Compound	Space group	Method	Formation energy [eV/atom]
ZnGeN2	R3m	DFT (PBEsol)	-0.1
Ru3Co6Ni5	P3m1	SevenNet-0 (machine-learned potential)	0.1